Computed values

DFT-HSE06 predicts that the SnSrO3(101) surface (#74) (outermost layer O, subsurface Sn2O2, from the bulk band edges) has an electron affinity of 3.19 eV.
DFT-r2SCAN predicts that the HfMg6S8(100) surface (#225) (outermost layer Mg2HfS4, subsurface Mg4S4, from the bulk band edges) has an electron affinity of 3.06 eV.